DFT results

Formula; Symmetry; System; Method; Remark; Result
amorphous oxide with a metal composition of In:Ga:Zn = 2:3:1; -; O atom (neighbours Ga at 1.84 Å (which has 4 O), Ga at 2.06 Å (5 O), In at 2.08 Å (4 O)), quenched, defect-free, sample ID 7; r²SCAN ΔSCF; "not checked against measurements; a learned potential made the glass"; ΔE_B(O 1s) with respect to the pristine-film O average -0.08 eV
Al₂O₃ on SiO₂ (both amorphous); -; "O atom (bonded to 3 Al at 1.74 to 1.95 Å; 2.7 Å from the defect's centre; 3.2 Å into the amorphous Al2O3 from the interface) at an O vacancy with added 2 H (charge 0; 0.8 Å into the amorphous Al2O3 from the interface) in a stack"; HSE06 ΔSCF; "atoms' shifts narrowly missed their lab check; one small model of the interface"; O 1s chemical shift from the average binding energy in the bulk-like region of the amorphous Al₂O₃ in the absence of the defect 0.19 eV
a-HfO₂ on monolayer WS₂; -; "O atom (bonded to 1 H at 0.96 Å and 3 Hf at 2.22 to 2.33 Å; bonded to the added H; 6.0 Å into the amorphous HfO2 from the interface) at interstitial H (charge +1; 5.8 Å into the amorphous HfO2 from the interface) in a stack"; PBEsol ΔSCF on HSE06+D3(BJ) geometries; "atoms' shifts narrowly missed their lab check; one small model of the interface"; "O 1s core-level shift (CLS) referenced to the same atom in the defect-free cell 2.22 eV; initial-state contribution to the O 1s core-level shift relative to the same atom without the defect 1.50 eV; core-hole screening contribution to the O 1s shift with respect to the same atom in the absence of the defect 0.72 eV"
amorphous oxide with a metal composition of In:Ga:Zn = 1:3:6; -; "O atom (of a hydroxyl; neighbours Zn at 2.01 Å (which has 4 O), In at 2.24 Å (4 O); H at 0.980 Å; 0.98 Å from the defect) at interstitial H (charge -1; as a hydroxyl; nearest metals Zn at 2.5 Å, Zn at 2.6 Å, In at 2.7 Å, In at 2.8 Å and In at 3.1 Å)"; HSE06 ΔSCF on r²SCAN geometries; "a learned potential made the glass; metals trap two of the electrons, and in HSE06 such forms are almost never as stable as charge +1; without the cell's charged background, about 0.2 eV higher per unit of positive charge"; ΔE_B(O 1s) with respect to the pristine-film O average 0.23 eV
zinc-blende AlAs; F-43m; O on As's site next to interstitial H, charge +2, atom: O with 1 H at 0.98 Å and 2 Al at 1.93 Å, part of the defect; HSE06 ΔSCF on r²SCAN geometries; "such values missed their lab check; one k-point can split like atoms by about 0.3 eV"; O 1s binding energy minus that of oxygen substituting for arsenic in charge state +1 1.68 eV
film of HfO₂ on SiO₂-covered Si(001); -; "O atom (bonded to 1 B at 1.36 Å and 1 Si at 1.67 Å with an angle of 136°; bonded to the added B; 0.3 Å into the Si from the Si/SiO2 interface at the channel's upper face) at a Si dangling bond (backed by two Si and one O) with B in place of the Si (charge 0; 1.0 Å into the Si from the Si/SiO2 interface at the channel's upper face) in a stack"; HSE06 ΔSCF; "atoms' shifts narrowly missed their lab check; one small model of the interface; includes this model's interface dipole"; O 1s core-electron binding energy (CEBE) minus its mean inside the amorphous SiO₂ on the channel's top face without the defect -0.61 eV
amorphous Al₂O₃ layer between (001)-oriented TiN electrodes with an additional 5.2 oxygen atoms per square nanometre; -; "O atom (bonded to 1 Si at 1.71 Å and 2 Al at 2.00 Å; bonded to the added Si; 3.8 Å into the amorphous Al2O3 from the electrode's outer plane) at Si on Al's site (2.2 Å into the amorphous Al2O3 from the electrode's outer plane) in a stack"; PBEsol ΔSCF on r²SCAN geometries; "atoms' shifts narrowly missed their lab check; one small model of the interface; the stack has a lower, rebuilt form"; "O 1s core-level shift (CLS) referenced to the same atom in the defect-free cell 0.61 eV; initial-state contribution to the O 1s core-level shift relative to the same atom without the defect 0.60 eV; core-hole screening contribution to the O 1s shift with respect to the same atom in the absence of the defect 0.01 eV"
uncovered (111) face of palladium; -; "O atom (bonded to C; O-C 1.17 Å; one of 2 alike) of intact adsorbed Mo(CO)6, surface coverage 0.95 nm⁻²"; PBEsol ΔSCF on r²SCAN+rVV10 geometries; "not checked against measurements; at best metastable, as a reacted form is lower"; O 1s XPS chemical shift (work function of the adsorbate-free surface added) from O bound to C in gas-phase molybdenum hexacarbonyl -3.04 eV
glassy Ga₂O₃; -; "O atom (of a hydroxyl; neighbours Ga at 1.88 Å (which has 4 O), Ga at 1.94 Å (5 O); H at 0.976 Å; 0.98 Å from the defect) at interstitial H (charge +1; as a hydroxyl; nearest metals Ga at 2.5 Å, Ga at 2.5 Å, Ga at 2.8 Å, Ga at 2.9 Å and Ga at 3.2 Å)"; r²SCAN ΔSCF; "a learned potential made the glass; includes a lasting rearrangement of the glass; without the cell's charged background, about 0.2 eV higher per unit of positive charge"; ΔE_B(O 1s) with respect to the pristine-film O average 1.68 eV
hydroxylated (0001) surface of hexagonal La₂O₃ with 10.0 OH groups per nm²; -; "surface O atom (bonded to 3 La, and to Al of the adsorbate; 0.3 Å below the adsorbate-free surface's top heavy atom; one of 2 alike) beside the adsorbed product of the step O-H* + O-AlEt2* → (O)2AlEt* + C2H6 (earlier: AlEt3 monomer binds at O-H and loses Et as C2H6), surface coverage 0.83 nm⁻²"; PBEsol ΔSCF on r²SCAN+rVV10 geometries; "its lab check passed, but had no case like this; one of several forms of this termination; the surface is metastable, as it has a lower form; the substrate's O line converged slowly; the product may have lower forms; a little less sure, as it converged slowly"; XPS chemical shift of O 1s from the substrate component 0.37 eV
SiO₂/Si(110); -; "O atom (bonded to 2 Si at 1.61 to 1.63 Å with an angle of 160°; 3.5 Å from the defect's centre; 2.8 Å into the amorphous SiO2 from the interface) at a Si dangling bond (backed by two O and one Si) with added SH (charge 0; 2.1 Å into the amorphous SiO2 from the interface) in a stack"; r²SCAN ΔSCF on HSE06 geometries; "atoms' shifts narrowly missed their lab check; one small model of the interface"; O 1s chemical shift from the average binding energy in the bulk-like region of the amorphous SiO₂ in the absence of the defect -0.04 eV
dimerized (100) surface of Si₀.₅Ge₀.₅ with (2×1) periodicity and one chlorine atom adsorbed on each dimer atom; -; O atom (bonded to Si and Ge of the surface) of reacted RuO4 (split into O2Ru (on Ge and Si), O (on Ge and Si) and O (on Si)), surface coverage 0.82 nm⁻²; r²SCAN ΔSCF on r²SCAN+rVV10 geometries; "not checked against measurements; one random arrangement of the alloy; other products may be lower"; "O 1s BE shift (reference: O attached to Ru in RuO₄ vapor) -2.74 eV; ΔBE_initial(O 1s) vs. O bonded to Ru in RuO₄(g) -1.25 eV; final-state contribution to the O 1s core-level shift relative to O bonded to Ru in gas-phase RuO₄ -1.49 eV"
amorphous oxide with a metal composition of In:Ga:Zn = 1:1:2; -; "O atom (neighbours Ga at 1.93 Å (which has 4 O), Zn at 1.99 Å (3 O), Zn at 2.01 Å (4 O), Zn at 2.03 Å (4 O); 2.59 Å from the defect) at an O vacancy holding one H (charge -1; as H on metal; the missing O was bonded to 2 In and 2 Zn; nearest metals Zn at 1.9 Å, In at 2.1 Å, Zn at 2.7 Å, In at 3.0 Å and Ga at 3.2 Å)"; r²SCAN ΔSCF; "not checked against measurements; a learned potential made the glass; metals trap two of the electrons, and in HSE06 such forms are almost never as stable as charge +1; without the cell's charged background, about 0.2 eV higher per unit of positive charge"; ΔE_B(O 1s) with respect to the pristine-film O average 0.91 eV
amorphous In-Ga-Zn oxide (In:Ga:Zn = 3:2:1); -; "O atom (of a hydroxyl; neighbours In at 2.23 Å (which has 6 O), In at 2.27 Å (6 O), In at 2.27 Å (6 O); H at 0.972 Å; 0.97 Å from the defect) at interstitial H (charge -1; as a hydroxyl; nearest metals In at 2.6 Å, In at 2.6 Å, Ga at 2.7 Å, In at 2.7 Å and Ga at 3.0 Å)"; r²SCAN ΔSCF; "a learned potential made the glass; it may ionize in a larger cell; metals trap two of the electrons, and in HSE06 such forms are almost never as stable as charge +1; without the cell's charged background, about 0.2 eV higher per unit of positive charge"; ΔE_B(O 1s) with respect to the pristine-film O average 1.28 eV
m-HfO₂(001) on a-SiO₂; -; "O atom (bonded to 1 Si at 1.61 Å and 2 Hf at 2.20 to 2.21 Å; 2.4 Å from the defect's centre; 0.1 Å into the amorphous SiO2 from the interface) at an O vacancy (charge 0; 0.7 Å into the monoclinic HfO2 from the interface) in a stack"; HSE06 ΔSCF; "atoms' shifts narrowly missed their lab check; one small model of the interface"; O 1s core-level shift (CLS) referenced to the same atom in the defect-free cell 0.30 eV
HfO₂ on In₂O₃ (both amorphous); -; "O atom (bonded to 3 Hf at 2.15 to 2.60 Å and 1 In at 2.18 Å; 2.3 Å from the defect's centre; 0.4 Å into the amorphous HfO2 from the interface) at an O vacancy (charge +2; at the interface) in a stack"; r²SCAN ΔSCF on HSE06 geometries; "atoms' shifts narrowly missed their lab check; one small model of the interface; includes a wider rearrangement of the stack"; O 1s core-level shift (CLS) referenced to the same atom in the defect-free cell 0.59 eV
amorphous In-Ga-Zn oxide (In:Ga:Zn = 2:1:3); -; "O atom (of a hydroxyl; neighbours Zn at 2.05 Å (which has 4 O), Zn at 2.13 Å (4 O), In at 2.29 Å (6 O); H at 0.967 Å; 0.97 Å from the defect) at interstitial H (charge -1; as a hydroxyl; nearest metals Zn at 2.5 Å, Zn at 2.6 Å, In at 2.8 Å, Ga at 3.0 Å and In at 3.2 Å)"; HSE06 ΔSCF on r²SCAN geometries; "a learned potential made the glass; it may ionize in a larger cell; metals trap two of the electrons, and in HSE06 such forms are almost never as stable as charge +1; includes a lasting rearrangement of the glass; without the cell's charged background, about 0.2 eV higher per unit of positive charge"; ΔE_B(O 1s) with respect to the pristine-film O average 1.68 eV
m-hafnium oxide; -; substitutional scandium on the hafnium site neighboring substitutional tungsten on the hafnium site, charge +1, atom: O with 1 W at 1.86 Å, 1 Hf at 2.18 Å and 1 Sc at 2.30 Å, 1.9 Å from the defect; PBEsol ΔSCF on r²SCAN geometries; such values missed their lab check; "O 1s binding energy shift with respect to the corresponding site in the pristine bulk 0.77 eV; O 1s core-level shift with respect to the site-averaged pristine bulk value 0.54 eV"
ordered Hf₀.₅Zr₀.₅O₂; Pc; substitutional lanthanum on the hafnium site neighboring the oxygen vacancy, polar orthorhombic phase, Hf and Zr in alternate (001) planes, charge +1, on the O site with 2 Hf at 2.04 to 2.13 Å and 1 Zr at 2.17 Å, atom: O with 2 Zr at 2.11 to 2.24 Å, 1 Hf at 2.15 Å and 1 La at 2.44 Å, 2.4 Å from the defect; HSE06 ΔSCF on r²SCAN geometries; such values missed their lab check; "O 1s binding energy shift with respect to the corresponding site in the pristine bulk -0.30 eV; O 1s core-level shift with respect to the site-averaged pristine bulk value -0.06 eV"
amorphous InGaZnO₄ quenched at 3 K/ps; -; "hydroxyl's O at interstitial H (charge -1; with two electrons trapped on metals)"; r²SCAN ΔSCF; "a learned potential made the glass; without the cell's charged background, about 0.2 eV higher per unit of positive charge; some sites may ionize in a larger cell; some sites aren't minima in HSE06; most sites include a lasting rearrangement of the glass; most sites are probably less stable than at charge +1"; "average O 1s binding energy shift of 33 sites with respect to the O average in the defect-free film 1.07 eV; O 1s binding energy minus its mean over O atoms in the defect-free film, lowest of 33 sites 0.02 eV; O 1s core-level binding energy shift relative to the O average in the defect-free film (maximum over 33 sites) 2.14 eV; site-averaged oxygen 1s core-electron binding energy shift (ΔCEBE) for the 4 sites bonded to 1 gallium and 1 zinc atoms, relative to the oxygen mean in the defect-free film 1.23 eV; site-averaged oxygen 1s core-electron binding energy shift (ΔCEBE) for the 4 sites bonded to 2 indium and 1 zinc atoms, relative to the oxygen mean in the defect-free film 1.38 eV"
amorphous In-Ga mixed oxide with a molar In-to-Ga ratio of 1:5; -; "O atom (neighbours Ga at 1.77 Å (which has 4 O), Ga at 1.82 Å (3 O); 2.96 Å from the defect) at an O vacancy (charge 0; the missing O was bonded to 3 Ga; nearest metals Ga at 1.5 Å, Ga at 1.5 Å, Ga at 3.4 Å, Ga at 3.7 Å and Ga at 3.7 Å)"; HSE06 ΔSCF on r²SCAN geometries; "not checked against measurements; a learned potential made the glass; includes a lasting rearrangement of the glass"; ΔE_B(O 1s) with respect to the pristine-film O average -1.47 eV
amorphous oxide with a metal composition of In:Ga:Zn = 1:3:2; -; "O atom (neighbours Ga at 1.87 Å (which has 4 O), Zn at 1.89 Å (3 O), In at 2.08 Å (5 O); 3.74 Å from the defect) at an O vacancy holding one H (charge -1; as H on metal; the missing O was bonded to 2 In, 1 Ga and 1 Zn; nearest metals Ga at 2.1 Å, In at 2.2 Å, Zn at 2.2 Å, In at 2.4 Å and Zn at 3.2 Å)"; HSE06 ΔSCF on r²SCAN geometries; "not checked against measurements; a learned potential made the glass; it may ionize in a larger cell; metals trap two of the electrons, and in HSE06 such forms are almost never as stable as charge +1; without the cell's charged background, about 0.2 eV higher per unit of positive charge"; ΔE_B(O 1s) with respect to the pristine-film O average -0.38 eV
(101) surface of α-cristobalite SiO₂ bearing 2.4 trimethylsiloxy and 2.4 OH groups per square nanometer; -; "O atom (in a molecule with no bond to the surface; bonded to H and C; donating an H bond to O) of intact adsorbed 2,2,6,6-tetramethyl-3,5-heptanedione (enol), surface coverage 0.61 nm⁻²"; PBEsol ΔSCF on r²SCAN+rVV10 geometries; "not checked against measurements; one of several forms of this termination"; core-level O 1s binding-energy shift (relative to O bonded to H and C in gaseous Hthd) -0.06 eV
cubic Sc2O3; Ia-3; Zr on Sc's site next to a vacancy of O, charge -1, on the Sc site with 6 O at 2.08 to 2.16 Å, atom: O with 3 Sc at 2.07 to 2.16 Å and 1 Zr at 2.28 Å, 2.3 Å from the defect; HSE06 ΔSCF on r²SCAN geometries; such values missed their lab check; O 1s XPS chemical shift relative to the defect-free host -0.40 eV
hydroxylated wurtzite ZnO(0001) (5.6 bridging OH/nm²); -; "O atom (bonded to H and C, and to Zn of the surface; donating an H bond to O) of intact adsorbed iPrOH, surface coverage 0.92 nm⁻²"; HSE06 ΔSCF on r²SCAN+rVV10 geometries; "not checked against measurements; the slab has an unscreened polarization field; at best metastable, as a reacted form is lower; a bond of the surface opens"; oxygen 1s core-level binding-energy shift relative to O bonded to H and C in gaseous iPrOH -3.21 eV
amorphous SiO2 on amorphous InGaZnO4; -; "O atom (bonded to 2 Ga at 1.81 to 1.82 Å with an angle of 151°; 1.9 Å from the defect's centre; 3.9 Å into the amorphous InGaZnO4 from the interface) at a Ga vacancy with added 2 H (charge -1; 2.4 Å into the amorphous InGaZnO4 from the interface) in a stack"; HSE06 ΔSCF; "atoms' shifts narrowly missed their lab check; one small model of the interface; includes a wider rearrangement of the stack; atoms move off their sites"; O 1s core-level shift (CLS) referenced to the same atom in the defect-free cell -1.07 eV
amorphous In2O3; -; hydroxyl's O at interstitial H (charge +1); HSE06 ΔSCF on r²SCAN geometries; "a learned potential made the glass; without the cell's charged background, about 0.2 eV higher per unit of positive charge; some sites aren't minima in HSE06; some sites include a lasting rearrangement of the glass"; "average O 1s binding energy shift of 29 sites with respect to the O average in the defect-free film 1.63 eV; O 1s binding energy minus its mean over O atoms in the defect-free film, lowest of 29 sites 0.88 eV; O 1s core-level binding energy shift relative to the O average in the defect-free film (maximum over 29 sites) 2.40 eV; ΔE_B(O 1s) relative to the O average in the defect-free film (mean of the 6 sites coordinated to 2 In) 1.35 eV; ΔE_B(O 1s) relative to the O average in the defect-free film (mean of the 22 sites coordinated to 3 In) 1.71 eV"
sapphire (alumina); -; substitutional germanium on the aluminum site neighboring substitutional lanthanum on the aluminum site, charge +1, atom: O with 2 Al at 1.85 to 1.90 Å, 1 Ge at 1.93 Å and 1 La at 2.53 Å, 1.9 Å from the defect; PBEsol ΔSCF on r²SCAN geometries; such values missed their lab check; O 1s XPS chemical shift relative to the defect-free host 0.21 eV
bare Cu(100); -; O atom (bonded to C, and to Cu of the surface) of intact adsorbed acetic acid, coverage 0.99 per nm²; PBEsol ΔSCF on r²SCAN+rVV10 geometries; not checked against measurements; BE(O 1s) + Φ(adsorbate-free surface) − BE(O 1s, O bonded to C in AcOH gas) -1.27 eV
Ir(111), with a quarter layer of O in fcc hollows (2×2); -; O atom (bonded to W) of intact adsorbed WOCl4, coverage 0.98 per nm²; RPBE ΔSCF on r²SCAN+rVV10 geometries; "not checked against measurements; partly dissociated, with a bond stretched by over 18%; at best metastable, as a reacted form is lower; a bond of the surface opens"; BE(O 1s) + Φ(adsorbate-free surface) − BE(O 1s, O bonded to W in WOCl₄ gas) -3.34 eV
Al₂O₃ on InGa₃Zn₂O₈ (both amorphous); -; "O atom (bonded to 1 Al at 1.81 Å, 1 Ga at 1.82 Å and 1 In at 2.24 Å; 1.9 Å from the defect's centre; 0.6 Å into the amorphous InGa3Zn2O8 from the interface) at an O vacancy (charge +2; 0.2 Å into the amorphous InGa3Zn2O8 from the interface) in a stack"; r²SCAN ΔSCF on HSE06 geometries; "atoms' shifts narrowly missed their lab check; one small model of the interface; includes a wider rearrangement of the stack"; O 1s core-level shift (CLS) referenced to the same atom in the defect-free cell 0.26 eV
cubic yttrium oxide; -; substitutional hafnium on the yttrium site neighboring the oxygen vacancy, charge -1, on the Y site with 6 O at 2.25 to 2.33 Å, atom: O with 3 Y at 2.25 to 2.28 Å and 1 Hf at 2.39 Å, 2.4 Å from the defect; HSE06 ΔSCF on r²SCAN geometries; such values missed their lab check; O 1s XPS chemical shift relative to the defect-free host -0.37 eV